Computed values

- amorphous Al2O3 on bixbyite In2O3(001), Al atom (bonded to 3 O at 1.74 to 1.81 Å and 1 Al at 2.69 Å; 1.5 Å from the defect's centre; 0.9 Å into the amorphous Al2O3 from the interface) at an O vacancy (charge 0; 1.9 Å into the amorphous Al2O3 from the interface) in a stack: r2SCAN ΔSCF on HSE06 geometries (remark: atoms' shifts narrowly missed their lab check; one small model of the interface; the frozen core made Al's shifts 12% off in test molecules) Al 2p binding energy shift with respect to the same atom without the defect -0.94 eV
- amorphous Al2O3 on amorphous InGaZnO4, Al atom (bonded to 5 O at 1.78 to 1.93 Å; 4.7 Å from the defect's centre; 1.1 Å into the amorphous Al2O3 from the interface) at an O vacancy with added N (charge +5; 1.9 Å into the amorphous InGaZnO4 from the interface) in a stack: PBEsol ΔSCF on HSE06 geometries (remark: atoms' shifts narrowly missed their lab check; one small model of the interface; includes a wider rearrangement of the stack; an unsure alignment; atoms move off their sites; the passivant doesn't stay bonded at the defect; the frozen core made Al's shifts 12% off in test molecules) ΔBE(Al 2p) vs. the interior mean of defect-free amorphous Al$_{2}$O$_{3}$ 0.63 eV, initial-state contribution to the Al 2p core-level shift relative to the mean line position inside defect-free amorphous Al$_{2}$O$_{3}$ 0.77 eV, screening contribution to the Al 2p binding-energy shift with respect to the average inside the a-Al$_{2}$O$_{3}$ without the defect -0.14 eV
- SiO$_{2}$/Al$_{0.25}$Ga$_{0.75}$N (polar faces), Al atom (bonded to 4 N at 1.89 to 1.92 Å; 5.6 Å from the defect's centre; 3.9 Å into the Al0.25Ga0.75N from the interface at the N face (000-1) of Al0.25Ga0.75N) at interstitial H (charge +1; 5.1 Å into the Al0.25Ga0.75N from the interface at the N face (000-1) of Al0.25Ga0.75N) in a stack: HSE06 ΔSCF (remark: atoms' shifts narrowly missed their lab check; one small model of the interface; the frozen core made Al's shifts 12% off in test molecules; not converged with the cell's size) Al 2p binding energy shift with respect to the same atom without the defect 0.15 eV
- AlAs, pair made of a Te dopant on an As site and a vacancy on the As sublattice, charge 0, atom: Al with 2 As at 2.48 to 2.49 Å, 1 Al at 2.72 Å and 1 Te at 3.10 Å, 2.0 Å from the defect: HSE06 ΔSCF on r2SCAN geometries (remark: such values missed their lab check, which had only other elements; one k-point can split like atoms by about 0.3 eV) Al 2p core-level shift relative to the perfect crystal 0.15 eV